According to r2SCAN+rVV10, the reaction SnH4(g) → SnH3* + H* (dissociative adsorption) at neighbouring atoms of two dimers in one row (bare Ge and bare Ge) on clean (001) surface of germanium with 2×1 periodicity (2.56 nm² cell) has a bond distance of the new Sn-Ge bond in the product state of 2.61 angstrom and a bond distance of the new H-Ge bond in the product state of 1.55 angstrom.